First-principles data

Nb2O5(100) [C2/c] grown on AgAlTe2(101) [I-42d] by r2SCAN+rVV10 with HSE06 band edges => valence offset (film less substrate) -3.55 eV, conduction offset (film less substrate) -1.40 eV
MgBr2(0001) [P-3m1] grown on BaPdS2(010) [Cmcm] by r2SCAN+rVV10 with HSE06 band edges => valence offset (film less substrate) -3.72 eV, conduction offset (film less substrate) 0.536 eV
BaF2(110) [Fm-3m] grown on GaSb(110) [F-43m] by r2SCAN+rVV10 with HSE06 band edges => valence offset (film less substrate) -6.36 eV, conduction offset (film less substrate) 1.86 eV
P21/m TiS3(10-1) on P42/mnm CoF2(110) by r2SCAN+rVV10 with HSE06 band edges => valence offset (film less substrate) 2.39 eV, conduction offset (film less substrate) -1.49 eV